reaction Rh(EtCp)(cod)* → Rh(cod)* + (EtCp)* on Rh(100), cod: 1,5-cyclooctadiene; harmonic transition-state theory on r2SCAN+rVV10//rev-vdW-DF2 (remark: the same calculation in rev-vdW-DF2 missed its lab check on barriers; only an estimate, as no saddle converged); log10 of the backward rate constant in s⁻¹ (300 °C, per site at unit coverages) -14.0; log10 of the reaction probability per collision from the gas (300 °C) 0.0
the reaction SiH3Cl* → SiH2Cl* + H* on Si-terminated NbSi2(10-12) precovered with 7.8 CH3O per nm², 1.53 nm² cell; harmonic transition-state theory on rev-vdW-DF2 (remark: this method missed its lab check on clean surfaces' barriers; the surface itself rearranges; the layer rearranges into a higher form than its reference, and a lower one may exist; the barrier may be far too high, as the top wasn't joined to the reactant; no saddle, as the path falls straight to the products); log10 of the backward rate constant in s⁻¹ (300 °C, per site at unit coverages) 6.0; log10 of the reaction probability per collision from the gas (300 °C, if the layer doesn't block it) -9.5
the reaction SiBr* → Br* + Si* on Mo(111); harmonic transition-state theory on RPBE//rev-vdW-DF2 (remark: no saddle, as the path falls straight to the products; a reactant or product has no intact minimum); log10 of the backward rate constant in s⁻¹ (300 °C, per site at unit coverages) 1.5
the reaction Si2H6* → SiH3SiH2* + H* on Si-terminated NiSi2(111) precovered with 5.2 CH2CHCH2 per nm², 1.15 nm² cell; harmonic transition-state theory on optB88-vdW//rev-vdW-DF2 (remark: the same calculation in rev-vdW-DF2 missed its lab check on clean surfaces' barriers; the surface itself rearranges; the layer rearranges into a higher form than its reference, and a lower one may exist; the layer has a lower arrangement that the search missed; counts from the reactant's rearranged layer; the search may have missed a lower arrangement of the layer); log10 of the backward rate constant in s⁻¹ (300 °C, per site at unit coverages) -0.5
HCOOH(ads) → HCO(ads) + OH(ads) on Ir(211) at an acac precoverage of 1.6 nm⁻², 1.82 nm² cell, acac: acetylacetonate; harmonic transition-state theory on rev-vdW-DF2 (remark: this method missed its lab check on clean surfaces' barriers; the layer has a lower arrangement that the search missed; counts from the reactant's rearranged layer; the top may be too high, as its layer is in a higher form than the reactant's; the search may have missed a lower arrangement of the layer); log10 of the backward rate constant in s⁻¹ (300 °C, per site at unit coverages) -1.4
the reaction cyclo[C(CH3)(NCH3)N(CH3)SiH]* → cyclo[C(CH3)(NCH3)N(CH3)Si]* + H* on Ni/Si-terminated NiSi(010) (axes b < a < c); harmonic transition-state theory on optB88-vdW//rev-vdW-DF2 (remark: the same calculation in rev-vdW-DF2 missed its lab check on barriers; a bond is so stretched that an adsorbate may be little more than its pieces; only an estimate, as no saddle converged); log10 of the backward rate constant in s⁻¹ (300 °C, per site at unit coverages) 9.6
the reaction Ru(Cp)* → Ru(cyclo[CCHCHCHCH])* + H* on Ru(10-11); harmonic transition-state theory on optB88-vdW//rev-vdW-DF2 (remark: the same calculation in rev-vdW-DF2 missed its lab check on barriers; an adsorbate's ring lies on the surface, and has nearly left its metal); log10 of the backward rate constant in s⁻¹ (300 °C, per site at unit coverages) 4.4
splitting of adsorbed CH$_3$C(CH$_2$)(CH$_3$)N into adsorbed CH$_3$C(CH$_2$)CH$_3$ and one nitrogen adatom on Si-terminated Mo$_3$Si(110) with silicon predeposited at an areal density of 14.8 atoms/nm², in-plane cell area 1.35 nm²; harmonic transition-state theory on rev-vdW-DF2 (remark: this method missed its lab check on clean surfaces' barriers; the surface itself rearranges; the layer rearranges into a higher form than its reference, and a lower one may exist; an adsorbed state may be short-lived; the layer rearranges into a lower form than its reference; the layer has a lower arrangement that the search missed; the barrier may be too low, as DFT didn't follow the whole path); log10 of the backward rate constant in s⁻¹ (300 °C, per site at unit coverages) 3.0
SiH$_3$CH$_3$* → CH$_3$* + SiH$_3$* on the (100) face of CoSi, Co/Si-terminated, with 2.6 acac nm⁻² preadsorbed, 1.56 nm² cell, acac: acetylacetonate; harmonic transition-state theory on RPBE//rev-vdW-DF2 (remark: no saddle, and the path may rise further); log10 of the backward rate constant in s⁻¹ (300 °C, per site at unit coverages) 11.1; log10 of the reaction probability per collision from the gas (300 °C, if the layer doesn't block it) -19.1
surface reaction Al(CH$_3$)$_2$ClF_ads → Al(CH$_3$)ClF_ads + CH$_3$_ads at the Al/Ru-terminated (110) surface of RuAl; harmonic transition-state theory on optB88-vdW//rev-vdW-DF2 (remark: the same calculation in rev-vdW-DF2 missed its lab check on barriers; the barrier may be too low, as DFT didn't follow the whole path); log10 of the backward rate constant in s⁻¹ (300 °C, per site at unit coverages) 5.7
*WI$_2$ → *WI + *I over W(110); harmonic transition-state theory on RPBE//rev-vdW-DF2 (remark: a pose with a barely broken bond is lower; the barrier may be too low, as DFT didn't follow the whole path); log10 of the backward rate constant in s⁻¹ (300 °C, per site at unit coverages) 9.6
the reaction Al(CH3)3* → Al(CH3)2* + CH3* on Al-terminated Al3Ti(110) precovered with 3.6 CH3CH(CH3)O per nm², 1.4 nm² cell; harmonic transition-state theory on r2SCAN+rVV10//rev-vdW-DF2 (remark: the same calculation in rev-vdW-DF2 missed its lab check on clean surfaces' barriers; the layer rearranges into a higher form than its reference, and a lower one may exist; an adsorbed state may be short-lived; the saddle has no imaginary mode on a rigid slab); log10 of the backward rate constant in s⁻¹ (300 °C, per site at unit coverages) 2.6
Mo–Br bond scission in MoBr* to give Mo* and Br* on Si-terminated hexagonal MoSi$_2$(10$\bar{1}$1); harmonic transition-state theory on r2SCAN+rVV10//rev-vdW-DF2 (remark: the same calculation in rev-vdW-DF2 missed its lab check on barriers; the surface itself rearranges; no saddle, and the path may rise further); log10 of the backward rate constant in s⁻¹ (300 °C, per site at unit coverages) 13.1
reaction Al(Me-amd)I2* → Al(Me-amd)I* + I* on Al-terminated NiAl(100), Me-amd: N,N'-dimethylacetamidinate; harmonic transition-state theory on RPBE//rev-vdW-DF2 (remark: close to its periodic image, so may depend on the cell's size; no saddle was found on the path); log10 of the backward rate constant in s⁻¹ (300 °C, per site at unit coverages) 6.7; log10 of the reaction probability per collision from the gas (300 °C) 0.0
cleavage of adsorbed Si$_3$H$_8$ to adsorbed SiH$_3$SiH$_2$SiH$_2$ plus adsorbed H on Ru/Si-terminated CsCl-type RuSi(110) precovered to 2.1 tmm per nm², 0.97 nm² cell, tmm: trimethylenemethane; harmonic transition-state theory on optB88-vdW//rev-vdW-DF2 (remark: the same calculation in rev-vdW-DF2 missed its lab check on clean surfaces' barriers; the surface itself rearranges; an adsorbate has partly split); log10 of the backward rate constant in s⁻¹ (300 °C, per site at unit coverages) -0.9
reaction Ti(cyclo[CCHCHCHCH])Cl3* → TiCl3* + cyclo[CCHCHCHCH]* on Si/Ti-terminated C54-TiSi2(131) (axes a < b < c); harmonic transition-state theory on rev-vdW-DF2 (remark: this method missed its lab check on barriers; the saddle has no imaginary mode on a rigid slab; close to its periodic image, so may depend on the cell's size; the barrier may be too low, as DFT didn't follow the whole path; the saddle is mainly another motion than the bond's breaking); log10 of the backward rate constant in s⁻¹ (300 °C, per site at unit coverages) -9.7
the reaction Rh(C2H4)2(Cp)* → Rh(cyclo[CCHCHCHCH])(C2H4)2* + H* on Si-terminated MnP-type RhSi(011) (axes b < a < c); harmonic transition-state theory on r2SCAN+rVV10//rev-vdW-DF2 (remark: the same calculation in rev-vdW-DF2 missed its lab check on barriers; an adsorbate's ring lies on the surface, and has nearly left its metal); log10 of the backward rate constant in s⁻¹ (300 °C, per site at unit coverages) -2.0
reaction Ni(tmeda)(C2H5)Cl* → Ni(tmeda)Cl* + C2H5* on Al-terminated Ni2Al3(10-11), tmeda: tetramethylethylenediamine; harmonic transition-state theory on optB88-vdW//rev-vdW-DF2 (remark: the same calculation in rev-vdW-DF2 missed its lab check on barriers); log10 of the backward rate constant in s⁻¹ (300 °C, per site at unit coverages) -3.8
H elimination from adsorbed SiH$_2$Cl$_2$ to adsorbed SiHCl$_2$ on Si-terminated IrSi(011) (lattice axes b < a < c) carrying 19.1 Ir/nm², in-plane cell area 1.57 nm²; harmonic transition-state theory on r2SCAN+rVV10//rev-vdW-DF2 (remark: the same calculation in rev-vdW-DF2 missed its lab check on clean surfaces' barriers; an adsorbed state may be short-lived; the saddle is mainly another motion than the bond's breaking); log10 of the backward rate constant in s⁻¹ (300 °C, per site at unit coverages) -6.9
reaction SiH$_2$I$_2$* → SiH$_2$I* + I* on Ni-terminated δ-Ni$_2$Si(100) (axes b < a < c) precovered with 5.7 Cl per nm², in-plane cell area 1.05 nm²; harmonic transition-state theory on optB88-vdW//rev-vdW-DF2 (remark: the same calculation in rev-vdW-DF2 missed its lab check on clean surfaces' barriers); log10 of the backward rate constant in s⁻¹ (300 °C, per site at unit coverages) -1.3; log10 of the reaction probability per collision from the gas (300 °C, if the layer doesn't block it) 0.0
the reaction Al(C2H5)2* → Al(C2H5)* + C2H5* on Al-terminated D023-ZrAl3(110); harmonic transition-state theory on r2SCAN+rVV10//rev-vdW-DF2 (remark: the same calculation in rev-vdW-DF2 missed its lab check on barriers; no saddle, as the path falls straight to the products; a reactant or product has no intact minimum); log10 of the backward rate constant in s⁻¹ (300 °C, per site at unit coverages) 11.1
the reaction Al(Me-amd)(CH3)2* → Al(CH3)2* + Me-amd* on Al/Cu-terminated θ-CuAl2(101), Me-amd: N,N'-dimethylacetamidinate; harmonic transition-state theory on RPBE//rev-vdW-DF2; log10 of the backward rate constant in s⁻¹ (300 °C, per site at unit coverages) 9.4; log10 of the reaction probability per collision from the gas (300 °C) -10.1
Mo(C$_6$H$_6$)$_2$(NH$_3$)* dissociation to Mo(C$_6$H$_6$)$_2$* + NH$_3$* on β-Mo$_2$N(001) (Mo/N termination); harmonic transition-state theory on r2SCAN+rVV10//rev-vdW-DF2 (remark: the same calculation in rev-vdW-DF2 missed its lab check on barriers; an adsorbed state has a lower form, perhaps behind a barrier; the program warned about an electronic state; a lower minimum than the products' lies just after the saddle; no saddle, as the path falls straight to the products); log10 of the backward rate constant in s⁻¹ (300 °C, per site at unit coverages) 13.1
CCC* dissociation into C2* and C* on Ni(111); harmonic transition-state theory on r2SCAN+rVV10//rev-vdW-DF2 (remark: the same calculation in rev-vdW-DF2 missed its lab check on barriers; the surface itself rearranges; a lower minimum than the products' lies just after the saddle); log10 of the backward rate constant in s⁻¹ (300 °C, per site at unit coverages) 1.7